Task: estimate the HISS result for CH3N3O2Se (space group P-1, #2) ((010) biaxial strain, ε∥ = +1.6%, ε⊥ = 0) (remark: doubtful).
Answer: electron effective mass 3.37 m_0